Q: What does r²SCAN give for MoP2O7 (P2_1, no. 4)?
A: The maximum local magnetic moment is 1.10 μB, the Js is 0.17 T and the energy by which FM order is favored over the best competing order is 2 meV per magnetic atom.

Task: estimate the an optimally tuned hybrid (PBE-based, with a spin-orbit correction) result for Mg2GeO4 (Fd-3m, no. 227).
Answer: computed smallest vertical gap minus fundamental gap at the optimally tuned hybrid level 0.00 eV

Q: What does r²SCAN+rVV10 give for KNa2Au3Te3 (R-3c, no. 167)?
A: The heat of formation is -0.61 eV/atom.

Task: estimate the r²SCAN+U result for Li2CoSiO4 (Pna2_1, no. 33).
Answer: average volume per atom 10.3 Å³ per atom

In the lab, BeSO4 (I-4) shows a density of 2.44 g/cm³ (α, tetragonal).
Q: What does r²SCAN+rVV10 give for BeSO4 (I-4, no. 82)?
A: The mass density is 2.58 g/cm3, the energy relative to the most stable decomposition products is -174 meV per atom and the cohesive energy is 5.08 eV/atom.

Task: estimate the r²SCAN+rVV10 result for Li2AgP (P6_3/mmc, no. 194).
Answer: net magnetic moment μ 0.00 μB/atom

Q: What does HSE06 give for Ba2YBiO6 (R-3, no. 148)?
A: The computed band gap is 3.80 eV.

Q: What does r²SCAN give for KAgPdF6 (P3m1)?
A: The heat of formation is -1.86 eV/atom.